DFT results

[GGA-PBE] hafnium diselenide, sheet, on the lattice of HfS2: IP = 5.20 eV
[r2SCAN meta-GGA] ordered MoS₀.₅Se₁.₅, sheet, +2% uniaxial strain in its plane, at right angles to a shortest lattice vector (remark: doubtful): IP = 5.51 eV
[PBE+SOC] BiSbSTe₂, sheet, -1% biaxial strain in its plane: IP = 5.03 eV
[GGA-PBE] In3Ga5Se8, sheet (remark: doubtful): IP = 5.75 eV
[BLYP] ordered In₀.₅Ga₀.₅Se, sheet, +1% biaxial strain in its plane: IP = 5.57 eV
[GGA-PBEsol] Hf₃S₅Te, sheet, +1.5% biaxial strain in its plane: IP = 6.01 eV
[RPBE] ScSbSeTe₂, sheet, +1% uniaxial strain along a shortest lattice vector (remark: doubtful: the k-points may have missed a band edge, or a crossing of bands): IP = 5.68 eV
[DFT-LDA] ordered TiS₁.₅Se₀.₅, sheet, +2% uniaxial strain along a shortest lattice vector, other dimensions held: IP = 6.51 eV
[HSE06 hybrid DFT] InSbSeTe2, sheet (remark: doubtful): IP = 4.76 eV
[GGA-PBE] ordered Sn₀.₇₅Ge₀.₂₅S₀.₂₅Se₁.₇₅, sheet, -1% biaxial strain in its plane (remark: doubtful): IP = 5.88 eV
[MS2] ordered HfS₀.₅Se₁.₅, sheet: IP = 5.94 eV
[HSE06@PBE] BiSbS₃, sheet (remark: doubtful): IP = 6.44 eV
[r2SCAN meta-GGA] BiSbI₆, sheet, -1% uniaxial strain along a shortest lattice vector: IP = 6.55 eV
[GGA-PBE] FePS₄, sheet: IP = 5.26 eV
[PBEsol+D3(BJ)] Bi₂InSbTe₆, sheet (remark: doubtful): IP = 5.27 eV
[GGA-PBE] Zr₂SnPtSe₈, sheet, +0.8% uniaxial strain along a shortest lattice vector: IP = 5.43 eV
[HSE06 hybrid DFT] GeSc2Se4, sheet, -1.5% biaxial strain in its plane (remark: doubtful): IP = 5.37 eV
[GGA-PBE] SnBiSbTe₄, sheet: IP = 5.05 eV
[SCAN] Hf₂TiS₃Se₃, sheet: IP = 5.92 eV
[HSE06@PBE] ZrSnS₄, sheet: IP = 7.20 eV
[PBE+D3(BJ)+SOC] InS, sheet, +2.4% uniaxial strain along a shortest lattice vector: IP = 6.25 eV
[GGA-PBE] gallium telluride, sheet, +2% biaxial strain in its plane: IP = 5.24 eV
[HSE06@PBE] ordered In₀.₇₅Ga₀.₂₅Se₀.₇₅S₀.₂₅, sheet, -2.4% biaxial strain in its plane (remark: doubtful): IP = 6.26 eV
[GGA-PBE] PbO, sheet: IP = 4.70 eV
[vdW-DF2] MnNi₂Cl₆, sheet: IP = 6.76 eV
[GGA-PBE] ordered AlSe₀.₅S₀.₅, sheet: IP = 5.97 eV
[HSE06 hybrid DFT] BaSb₂Te₄, sheet: IP = 5.62 eV
[LAK] ordered Sn₀.₅Ge₀.₅Se₂, sheet: IP = 6.05 eV
[GGA-PBE] ordered Mg₀.₅Cd₀.₅I₁.₂₅Cl₀.₇₅, sheet, +1% biaxial strain in its plane: IP = 6.15 eV
[GGA-PBEsol] Pt2S3Se, sheet (remark: doubtful): IP = 5.88 eV
[MS2] ordered Sn₀.₅Ge₀.₅Te, sheet: IP = 4.53 eV
[r2SCAN meta-GGA] ordered MoS₁.₅Se₀.₅, sheet, +0.75% uniaxial strain along a shortest lattice vector (remark: doubtful): IP = 5.72 eV